Simulation summary

| Formula | Case | Method | Remark | Result |
|---|---|---|---|---|
| CH4 on a fluorinated bixbyite In2O3(111) slab with 10.1 surface F per nm² | molecular adsorption, coverage 0.56 nm⁻² | r2SCAN+rVV10 | one of several forms of this termination | deformation energy of the substrate 0.04 eV; deformation energy of the adsorbate 0.02 eV; interaction energy of the deformed adsorbate and surface -0.37 eV; change in nonlocal dispersion energy on adsorption -0.15 eV; ΔZPE of adsorption 0.05 eV; highest harmonic ν̃ of the adsorbate 3153 cm⁻¹ |
| Mo(CO)6 on free-standing monolayer MoS2 with 1/16 of the top-layer S atoms removed | molecular adsorption, coverage 0.72 nm⁻² | r2SCAN+rVV10 | at best metastable, as a reacted form is lower in r2SCAN+rVV10 | deformation energy of the substrate 0.00 eV; deformation energy of the adsorbate 0.01 eV; interaction energy of the deformed adsorbate and surface -0.47 eV; change in nonlocal dispersion energy on adsorption -0.38 eV |
| CH4 adsorbed on Ge(111), with one Cl on each top Ge atom | coverage 0.80 per nm², intact | r2SCAN+rVV10 | - | deformation energy of the substrate 0.00 eV; deformation energy of the adsorbate 0.00 eV; interaction energy of the deformed adsorbate and surface -0.10 eV; change in nonlocal dispersion energy on adsorption -0.07 eV; ΔZPE of adsorption 0.02 eV; highest harmonic ν̃ of the adsorbate 3147 cm⁻¹ |
| acetylacetone (enol) adsorbed on fluorinated bixbyite Y2O3(111), with 9.3 F per nm² | molecular adsorption, coverage 0.52 nm⁻² | r2SCAN+rVV10 | one of several forms of this termination; at best metastable, as a reacted form is lower in r2SCAN+rVV10 | deformation energy of the substrate 1.37 eV; deformation energy of the adsorbate 2.11 eV; interaction energy of the deformed adsorbate and surface -4.79 eV; change in nonlocal dispersion energy on adsorption -0.50 eV |
| GaMe3 adsorbed on GaN(0001), with three F for every four top Ga atoms | coverage 0.95 per nm², intact | r2SCAN+rVV10 | the slab has an unscreened polarization field; at best metastable, as a reacted form is lower in r2SCAN+rVV10; a bond of the surface opens | deformation energy of the substrate 2.67 eV; deformation energy of the adsorbate 3.99 eV; interaction energy of the deformed adsorbate and surface -8.82 eV; change in nonlocal dispersion energy on adsorption -0.43 eV |
| BF3 on fluorinated m-ZrO2(-111), surface F density 18.0 × 10¹⁴ cm⁻² | molecular adsorption, coverage 0.75 nm⁻² | r2SCAN+rVV10 | the surface is metastable, as it has a lower form; a bond of the surface opens | deformation energy of the substrate 0.80 eV; deformation energy of the adsorbate 1.25 eV; interaction energy of the deformed adsorbate and surface -2.70 eV; change in nonlocal dispersion energy on adsorption -0.24 eV; ΔZPE of adsorption 0.03 eV; highest harmonic ν̃ of the adsorbate 1399 cm⁻¹ |
| ZrCp(NMe2)3 adsorbed on Si(111), with one Cl on each top Si atom | molecular adsorption, coverage 0.87 nm⁻² | r2SCAN+rVV10 | the gap nearly closes, so it's sensitive to the cell and method | deformation energy of the substrate 0.00 eV; deformation energy of the adsorbate 0.03 eV; interaction energy of the deformed adsorbate and surface -0.61 eV; change in nonlocal dispersion energy on adsorption -0.49 eV |
| bare m-HfO2(-111) with adsorbed TaF5 | molecular adsorption, coverage 0.76 nm⁻² | r2SCAN+rVV10 | at best metastable, as a reacted form is lower in r2SCAN+rVV10 | deformation energy of the substrate 1.52 eV; deformation energy of the adsorbate 2.17 eV; interaction energy of the deformed adsorbate and surface -7.27 eV; change in nonlocal dispersion energy on adsorption -0.42 eV; ΔZPE of adsorption 0.03 eV; highest harmonic ν̃ of the adsorbate 804 cm⁻¹ |
| HfI4/cubic TaN(100) adsorption system (bare surface, distorted) | molecular adsorption, coverage 0.65 nm⁻² | r2SCAN+rVV10 | distant slab atoms move, so it may depend on the cell's size; the thin slab distorts; the surface is metastable, as it has a lower form | deformation energy of the substrate 1.42 eV; deformation energy of the adsorbate 2.73 eV; interaction energy of the deformed adsorbate and surface -8.69 eV; change in nonlocal dispersion energy on adsorption -1.13 eV; ΔZPE of adsorption 0.02 eV; highest harmonic ν̃ of the adsorbate 166 cm⁻¹ |
| SiH2I2 adsorbed on a free monolayer of WSe2 | coverage 0.66 per nm², intact | r2SCAN+rVV10 | - | deformation energy of the substrate 0.00 eV; deformation energy of the adsorbate 0.00 eV; interaction energy of the deformed adsorbate and surface -0.43 eV; change in nonlocal dispersion energy on adsorption -0.33 eV; ΔZPE of adsorption 0.01 eV; highest harmonic ν̃ of the adsorbate 2256 cm⁻¹ |
| SiH2(NHtBu)2 adsorbed on bare Si0.5Ge0.5(100), with buckled dimers (p(2×2)) | coverage 0.41 per nm², intact | r2SCAN+rVV10 | one random arrangement of the alloy; at best metastable, as a reacted form is lower in r2SCAN+rVV10 | deformation energy of the substrate 0.46 eV; deformation energy of the adsorbate 0.70 eV; interaction energy of the deformed adsorbate and surface -2.76 eV; change in nonlocal dispersion energy on adsorption -0.61 eV |